Simulation summary

electron-impact dissociative attachment of RuF4 gas forming RuF3 and F⁻ / PBE0-D3(BJ)//ωB97X-D3(BJ) (remark: not checked against measurements) / 0 K thermochemical limit for the reaction 0.24 eV
gas-phase dissociative ionization e⁻ + SiH3(NMe2) → SiH2(NMe2)⁺ + H + 2 e⁻ / B2GP-PLYP-D3(BJ)//ωB97X-D3(BJ) (remark: not checked against measurements) / 0 K thermochemical limit for the reaction 9.87 eV
electron-impact ion-pair formation of V⁺ and F⁻ from gas-phase VF / r²SCAN-D4//ωB97X-D3(BJ) (remark: not checked against measurements) / 0 K thermochemical limit for the reaction 9.32 eV
the gas-phase dissociative electron attachment e⁻ + OsO3 → OsO2⁻ + O / CCSD(T)//ωB97X-D3(BJ) (remark: not checked against measurements; some of this molecule's thresholds have a large triples correction) / 0 K thermochemical limit for the reaction 3.30 eV
reaction B2Cl4(g) + e⁻ → BCl2BCl⁺(g) + Cl⁻(g) + e⁻, parent molecule: diboron tetrachloride / r²SCAN-D4//ωB97X-D3(BJ) (remark: not checked against measurements) / 0 K thermochemical limit for the reaction 8.75 eV
gas-phase electron-impact dissociative ionization e + SeI3 → SeI2⁺ + I + 2e / ωB97M-V//ωB97X-D3(BJ) (remark: not checked against measurements) / 0 K thermochemical limit for the reaction 8.72 eV
the gas-phase dissociative ionization e⁻ + AsCl2Br → AsCl2 + Br⁺ + 2 e⁻ / PBE0-D3(BJ)//ωB97X-D3(BJ) (remark: not checked against measurements) / 0 K thermochemical limit for the reaction 14.36 eV
gas-phase ion-pair formation e⁻ + SiH2(OSiMe3) → SiH(OSiMe3)⁺ + H⁻ + e⁻ / r²SCAN-D4//ωB97X-D3(BJ) (remark: not checked against measurements) / 0 K thermochemical limit for the reaction 9.68 eV